We ran r2SCAN on SrMg2Hg2 in No. 139 (remark: without LO-TO splitting) and found that its highest phonon wavenumber at q = 0 (without LO–TO splitting) is 239 cm⁻¹.
When Sc2RhCu in No. 225 is calculated with r2SCAN+SOC, the E_form is -0.67 eV per atom.
When Ge2Bi2S5 in No. 164 (+1.2% biaxial strain in the (0001) plane) is calculated with rev-vdW-DF2, the volume is 23.7 Å³/atom.
When SnSi3S8 in C2 is calculated with r2SCAN, the calculated Eg is 2.72 eV.
When C12H4Cl4S4 in No. 14 (at 1 GPa) is calculated with HSE06+D3(BJ), the calculated Eg is 3.21 eV.
We ran HSE06 on Ta2NbAl5 in No. 139 and found that its calculated Eg is 0.00 eV.
When MgCd2O3 in No. 156 is calculated with r2SCAN, the volume is 14.8 Å³/atom.
We ran HSE06 on C5H12Te4 in No. 82 (remark: doubtful: it includes the strain energy of another functional's geometry) and found that its E_form is 0.06 eV per atom.
When Zr3IrCoNiAl3 in No. 174 (+1.2% biaxial strain in the (0001) plane) is calculated with PBEsol, the volume is 16.1 Å³/atom.
When IrCo4Ni in No. 156 is calculated with LDA, the calculated Eg is 0.00 eV.
We ran PET-OMat-S (machine-learned potential) on HfZr2Pd4Ge2Si2 in No. 71 and found that its volume is 16.7 Å³/atom.
We ran Stillinger-Weber (force field) on Hg8S6TeSe in Pm and found that its volume is 26.4 Å³/atom.
When Lu4Co2NiZn in R-3m is calculated with mBEEF, the DOS within ~0.2 eV of EF is 0.701 states/eV per atom.
We ran r2SCAN on Cs2Rb2KCuSb2 in R-3m (-1% biaxial strain in the (10-10) plane) and found that its volume is 40.7 Å³/atom.
When Li2HPSe4 in No. 1 is calculated with PET-OMat-S (machine-learned potential), the bulk modulus K is 17 GPa.
When RhMoO5 in No. 38 (at 2 GPa) is calculated with r2SCAN, the DOS within ~0.2 eV of EF is 0.307 states/eV per atom.